HSE06 gives SrCaS4 in #13 a calculated E_gap of 2.66 eV. PBEsol predicts that BaCu2 in #191 has a Debye temperature from elastic wave velocities of 211.0 K. MACE-MPA-0 (machine-learned potential) gives Zr2TeSe6 in C2/m a largest normal-mode wavenumber at the simulation cell's Brillouin-zone center of 225.6 cm⁻¹. r2SCAN predicts that Au2PSe4 in I-42m has a V/N of 25.4 Å3/atom.